First-principles data

DFT-r2SCAN predicts that ordered RuGe$_{0.25}$Si$_{0.75}$ [R3] (+3.6% isotropic strain within the (11$\bar{2}$0) plane) has a total energy per atom referenced to zero strain of 40.76 meV per atom and an avg. in-plane stress (+ = tension) of 12.82 GPa.